Computed values

formula & space group & case & theory & remark & result \\
\hline
wurtzite-structure GaN containing 8.33 at.% lithium and 8.33 at.% niobium relative to total cations & - & zero external stress, single Ga$_{40}$Li$_{4}$Nb$_{4}$N$_{48}$ SQS cell, concerted ferroelectric switching via layered hexagonal geometry & PBEsol & not checked against measurements & activation barrier for ferroelectric switching 253.5 meV per formula unit; E$_{reversed}$ − E$_{initial}$ (dopants fixed in place) -5.6 meV per formula unit; P$_{s}$ along c (ΔP/2) 122.8 μC/cm² \\
N on O's site in amorphous In-Zn oxide (In:Zn = 5:1) & - & at an O site originally bonded to In at 2.09 Å, In at 2.14 Å, In at 2.19 Å, Fermi level at the conduction band minimum, against ½N2 and ½O2 & HISS & a learned potential made the glass; not checked against measurements, and a related check on crystals missed; a single hole may be bound too weakly; one site in one model & E$_{form}$, charge state 0 4.87 eV \\
InGaZnO$_{4}$ in the amorphous state & - & O atom (bonded to 1 In and 2 Ga; 3.51 Å from the defect) at interstitial H (charge -1; as a hydroxyl; nearest metals Ga at 2.6 Å, Zn at 2.6 Å, Zn at 2.7 Å, In at 3.0 Å and Ga at 3.2 Å) & LAK on r2SCAN geometries & such values missed their lab check; a learned potential made the glass; it may ionize in a larger cell; metals trap two of the electrons, and in HSE06 such forms are almost never as stable as charge +1; includes a lasting rearrangement of the glass & nuclear quadrupole coupling constant C_Q of ¹⁷O 4.75 MHz \\
α-Al$_{2}$O$_{3}$ & - & $\mathrm{Fe_{i}}$ defect, charge +1, spin 3/2, about Ci symmetry, nucleus: Fe with 6 O at 2.06 to 2.08 Å and 2 Al at 2.19 Å, part of the defect and with the most spin & HSE06 & transition-metal guests' couplings missed their lab check; the orbital term is left out, and may be large & ⁵⁷Fe isotropic HFC constant -22.4 MHz; anisotropic ⁵⁷Fe hyperfine coupling constant b (A∥ = a + 2b) -5.47 MHz \\
Si0.5Ge0.5(100)-(2×1), with one F on each dimer atom & - & etch step (*Ge)2(*GeF)SiF + HF(g) → (*Ge)2SiF2 + *GeHF (HF breaking the Si-Ge dimer bond), at a site where one Si atom starts bonded to F at 1.59, Ge at 2.38, Ge at 2.39, Ge at 2.46 Å, 1.22 nm² cell & transition-state theory on RPBE//r2SCAN+rVV10 & r2SCAN+rVV10 missed its lab check on barriers; one random arrangement of the alloy & log10(rate/s⁻¹) per free site, from the gas at 1 Torr and 25 °C -17.9; log10(rate/s⁻¹) per free site, from the gas at 1 Torr and 250 °C -8.9; log10(rate/s⁻¹) per free site, from the gas at 1 Torr and 600 °C -4.0 \\
GaN(10$\bar{1}$0) from a bare start, with 1.0 N per nm² substituted, each by 3 Cl & - & reaction N(surface) + 3/2 Cl2(g) → 3 Cl(surface) + 1/2 N2(g), in-plane supercell area: 0.99 nm2 & rev-vdW-DF2//r2SCAN+rVV10 & not checked against measurements & mean energy change of the reaction on going from zero to this coverage -5.90 eV \\
tmeda adsorbed on Al/Co-terminated CoAl(110) & - & tmeda: tetramethylethylenediamine & r2SCAN+rVV10//rev-vdW-DF2 & the same calculation in rev-vdW-DF2 missed its lab check; the slab's lower magnetic state isn't used & binding energy to the surface (negative if bound) -1.40 eV; energy of formation from CH$_{4}$(g), NH$_{3}$(g) and H$_{2}$(g) 5.08 eV \\
dried a-SiO$_{2}$ with strained, exposed Si sites and 1.4 free OH/nm² & - & reaction PH3 → PH2* + H* (with the H going to the surface's O, opening one of the surface's Si-O bonds), 1.45 nm² periodic slab model & r2SCAN+rVV10 & this method missed its lab check on barriers; one patch of a glass that a learned potential made; the slab has a lower form & barrier height measured from the adsorbed state 0.98 eV; transition-state energy relative to the separated reactants 0.33 eV \\
Si(110) with adsorbed H covering the rest of the surface & - & band of the Si-H stretch of SiH bonded to three Si (3 modes per cell) at the reacting site after the step BH3(g) → BH2* + H* (at two bonded surface atoms (bare Si and bare Si)), slab model with a cell area of 1.3 nm² & r2SCAN+rVV10 & the product may have lower forms & avg. bond length (stretching bonds) 1.492 Å; axial component of the bond's Cartesian interatomic force constant 16.0 eV/Å² \\
reaction Ni(iPr-amd)* → Ni(CH3CH(CH3)NC(CH3)NC(CH3)CH3)* + H* on Al/Ni-terminated NiAl(110) & - & iPr-amd: N,N'-diisopropylacetamidinate & optB88-vdW//rev-vdW-DF2 & the same calculation in rev-vdW-DF2 missed its lab check & E$_{a}$ from the adsorbed reactant 1.39 eV \\
V_O in amorphous In-Ga-Zn-O (In:Ga:Zn = 1:3:2 at. ratio) & - & model 5 (168 atoms/cell), Fermi level at E$_{C}$, reservoir ½O$_{2}$ & r²SCAN & a learned potential made the glass; not checked against measurements & formation plus migration energy for long-range diffusion, from the lowest-energy site, charge state +2 4.17 eV \\
clean (0001) surface of ruthenium & - & (cyclopentadienyl)tris(dimethylamido)hafnium adsorbed on a full inhibitor layer of thiophene (bound by thiophene → C4H4S*; 2.5 per nm²), less one molecule per cell,, 1.57 nm² periodic slab model & rev-vdW-DF2//r2SCAN+rVV10 & not checked against measurements & adsorption energy of the intact molecule, negative when bound -0.97 eV \\
monoclinic HfO2 & P21/c & Ti on Hf's site next to interstitial N, in its lowest form at each charge & HSE06 & not checked against measurements & ΔE$_{f}$ (q = -1, E$_{F}$ = E$_{VBM}$) at a hydrostatic volume change ΔV/V$_{0}$ = -1.5% 71 meV; ΔE$_{f}$ (q = -1, E$_{F}$ = E$_{VBM}$) at a hydrostatic volume change ΔV/V$_{0}$ = +1.5% -38 meV; change in defect formation energy at -2% biaxial strain in the (001) plane for charge state -1, with the Fermi level at the VBM -103 meV; change in defect formation energy at +2% biaxial strain in the (001) plane for charge state -1, with the Fermi level at the VBM 142 meV; change in defect formation energy at -1% strain under uniaxial stress along [100], charge state -1, Fermi level at the VBM 46 meV; change in defect formation energy at +1% strain under uniaxial stress along [100], charge state -1, Fermi level at the VBM -38 meV \\
threefold-coordinated Si atom (C_3≡Si•) near the interface of SiO$_{2}$ on polar 4H-SiC faces & - & 0.8 Å into the 4H-SiC from interface 1, the Si face, (0001), of 4H-SiC against SiO2, total charge 0, reaction: Si• + HCl → Si-Cl + H & r2SCAN+rVV10 + transition-state theory with a kT/h prefactor & one path at one site in one model; the released atom ends up bonded, not free; the reactants have a lower arrangement; not checked against measurements & log₁₀ of the forward reaction rate (s⁻¹) including zero-point energy at 125 °C -2.1; log₁₀ of the forward reaction rate (s⁻¹) including zero-point energy at 400 °C 4.2 \\
AlMe3 adsorbed on bare rutile GeO2(110) & - & molecular adsorbate, areal density 0.93 nm⁻² & rev-vdW-DF2//r2SCAN+rVV10 & not checked against measurements; the gap nearly closes, so it's sensitive to the cell and method; depends on the slab's thickness; counts from the monomer, though the vapour can be largely dimers; at best metastable, as a reacted form is lower in r2SCAN+rVV10 & ΔE$_{ads}$ (negative means binding) -1.11 eV \\
additional aluminum atom in an amorphous SiOCN matrix containing 11% hydrogen & - & in charge state +3, E$_{F}$ = (E$_{VBM}$ + E$_{CBM}$)/2, averaged over the most favourable site per cell & HSE06 on r2SCAN geometries & not checked against measurements; the glass is a bond-switching model; the glass settled further in some cells & incorporation energy relative to an isolated Al atom 0.47 eV \\
Si$_{46}$N$_{32}$C$_{26}$H$_{28}$ model of a-SiCN:H at 21 at% H & - & reaction Si-N + H2O → Si-OH + H-N of one molecule with one Si-N bond, attack at the Si of one SiN4 unit, 1.79 Å bond taken as typical, leaving N shared by 3 Si at 115° and 124° to this bond & rev-vdW-DF2 on r2SCAN+rVV10 geometries & the same calculation in r2SCAN+rVV10 missed its lab check on reaction energies; the glass is a bond-switching model; this glass's gap and easiest reactions may be those of defects & E(product) − E(empty glass) − E(free molecule) 1.52 eV \\
InP & - & $\mathrm{Au_{In}}$ defect & DD-RSH-CAM & - & shortest Au–P separation, defect charge 0 2.42 Å; off-center distance of the Au dopant, charge state 0 0.11 Å; shortest Au–P separation, defect charge -1 2.44 Å; off-center distance of the Au dopant, charge state -1 0.03 Å; shortest Au–P separation, defect charge -2 2.43 Å; off-center distance of the Au dopant, charge state -2 0.01 Å \\
aqueous cleavage of the Si-N bond of Si(OH)3-NHSiH3 (a cluster model of silicon nitride) by NH2OH (by its O) & - & microsolvated by 3 extra waters, 1 mol/L etchant, associative route & ωB97M-V/SMD//B3LYP-D4 & this method missed its lab check & E$_{el}$(product complex) − E$_{el}$(separated reactants) -56.4 kJ/mol \\
the gas-phase reaction SrCp2 + NH3 → SrCp(NH2) + CpH & - & - & transition-state theory on PBE0-D3(BJ)//ωB97M-V & not checked against measurements; the saddle lies below the separated products; the barrier from the reactants' complex may be much higher & log10(k$_{obs}$/s⁻¹) under pseudo-first-order conditions, 100 Pa co-reactant, 200 °C -9.0; log10(k$_{obs}$/s⁻¹) under pseudo-first-order conditions, 100 Pa co-reactant, 300 °C -6.0; log10(k$_{obs}$/s⁻¹) under pseudo-first-order conditions, 100 Pa co-reactant, 400 °C -3.9 \\
Al/Ir-terminated IrAl(110) with one Al atom 2.2 Å below the surface replaced by Sb & - & - & RPBE on rescaled rev-vdW-DF2 geometries & the same calculation in rev-vdW-DF2 missed its lab check on pure metals & ΔE$_{sub}$ (Sb from SbH$_{3}$(g) − 3/2 H$_{2}$(g), Al to Al(s)) 1.99 eV; solute segregation energy (zero at the corresponding site 4.4 Å deep, negative where this site is more stable) -0.72 eV \\
the reaction CH3C(CH)CH3* → CH3C(C)CH3* + H* on Ir(111) & - & - & RPBE//rev-vdW-DF2 & not checked against measurements & reaction energy E$_{rxn}$, non-interacting separate adsorbates -0.65 eV \\
first-order saddle point on the gas-phase ligand-exchange pathway from WOF$_{4}$ + Si$_{2}$H$_{6}$ to WH(O)F$_{3}$ + SiH$_{3}$SiH$_{2}$F & - & on the singlet potential energy surface & ωB97X-V & - & Si-F distance (forming bond) 1.95 Å; forming-bond Si-F Mayer BO 0.47 \\
an isolated pair of neutral Ca and Br atoms & - & lowest electronic state found & scalar-relativistic r2SCAN & - & excitation energy from the lowest to the next electron configuration found at 0.45 Å 0.36 eV; excitation energy from the lowest to the next electron configuration found at 0.5 Å 0.81 eV; excitation energy from the lowest to the next electron configuration found at 0.6 Å 0.30 eV; excitation energy from the lowest to the next electron configuration found at 0.9 Å 0.30 eV; excitation energy from the lowest to the next electron configuration found at 1 Å 0.86 eV; excitation energy from the lowest to the next electron configuration found at 1.1 Å 0.60 eV \\
8-formula-unit CaTiO$_{3}$ perovskite supercell with 2 Sn substituted for Ti & - & single SQS, relaxed to zero stress & r2SCAN+rVV10 & not checked against measurements & energy measured from the phase-separated perovskites 0.75 CaTiO$_{3}$ + 0.25 CaSnO$_{3}$ 33.5 meV per formula unit \\
gaseous CF3CHCHC(CF3)O & - & 10 Pa in 100 Pa N$_{2}$ & unimolecular rate theory on CCSD(T)//PBE0-D3(BJ) & the same calculation in ωB97M-V missed its lab check on main-group rates; faster routes may be missing & log10 of the upper-bound overall first-order rate of one-step unimolecular decomposition in s⁻¹ at 100 °C -27.2; log10 of the upper-bound overall first-order rate of one-step unimolecular decomposition in s⁻¹ at 200 °C -17.1; log10 of the upper-bound overall first-order rate of one-step unimolecular decomposition in s⁻¹ at 300 °C -10.6; log10 of the upper-bound overall first-order rate of one-step unimolecular decomposition in s⁻¹ at 400 °C -6.0; lower-limit temperature for total one-step unimolecular decomposition at 0.01 s⁻¹ 520 °C \\
V_O–NH complex near the a-SiO$_{2}$/a-InGaZnO$_{4}$ interface (model 2) & - & z = 1.2 Å into amorphous InGaZnO$_{4}$, with z = 0 at interface 1 & r²SCAN & one site in one model; the defect moves or rebonds away from this site; a nearby site is lower; a lower structure may be missing; not checked against measurements & defect passivation energy versus isolated N$_{2}$ and H$_{2}$ molecules, negative if exothermic, E$_{F}$ at mid-gap of amorphous InGaZnO$_{4}$ -0.32 eV; passivation reaction energy ΔE (reactant NH$_{3}$, product H$_{2}$, negative if exothermic), E$_{F}$ at amorphous InGaZnO$_{4}$ midgap 0.67 eV \\
amorphous In-Ga-Zn oxide (In:Ga:Zn = 1:1:4) & - & O atom (bonded to 1 Ga and 3 Zn; 3.17 Å from the defect) at interstitial H (charge -1; as H on metal; nearest metals Zn at 1.7 Å, In at 2.0 Å, Zn at 2.4 Å, Zn at 3.1 Å and Ga at 3.3 Å) & r²SCAN & not checked against measurements; a learned potential made the glass; usually not the lowest form at this charge; without the cell's charged background, about 0.2 eV higher per unit of positive charge; with the core hole its sign may differ & O 1s XPS binding energy shift (initial-state approximation) referenced to the mean of all O sites in the defect-free film 0.93 eV; change in the atom's initial-state O 1s binding energy on introducing the defect 0.09 eV \\
In-Ga-Zn oxide (amorphous, 4:2:3 metal atomic ratio) & - & O atom (neighbours Zn at 1.93 Å (which has 4 O), Zn at 2.06 Å (4 O), Zn at 2.07 Å (4 O), In at 2.18 Å (5 O); 2.58 Å from the defect) at an O vacancy (charge +2; the missing O was bonded to 2 In and 2 Zn; nearest metals In at 2.2 Å, Zn at 2.3 Å, Zn at 2.4 Å, In at 2.5 Å and In at 3.4 Å) & r2SCAN with half a core hole & such values missed their lab check; a learned potential made the glass & O K-edge absorption onset shift relative to the same atom without the defect 0.12 eV; ΔE$_{centroid}$ (O K-edge XAS, relative to the same atom without the defect) -0.01 eV \\
Sn-doped m-HfO$_{2}$ (space group P21/c), 6.25 cat.% Sn, with uncompensated O vacancies at 3.12% of O sites & - & 0 GPa, Hf$_{30}$Sn$_{2}$O$_{62}$ quasirandom supercell, single configuration & LDA & not checked against measurements & energy relative to the polar orthorhombic Pca2_1 phase -31.1 meV per formula unit \\
(100)-oriented NiSi surface & No. 62 & outer planes as cut: Si/Si/Ni/Ni at depths of 0.0/0.7/1.6/1.7 Å, axes: 5.2 × 3.4 × 5.6 Å & optB88-vdW//rev-vdW-DF2 & not checked against measurements & surface formation energy (at mid-range chemical potentials) 2.19 J/m² \\
gaseous Nb(O)Me & - & name: methyloxoniobium & r2SCAN-D4//ωB97X-D3(BJ) & the singlet is spin-contaminated, so the true gap is probably about twice this & triplet-to-singlet electronic energy change 0.22 eV \\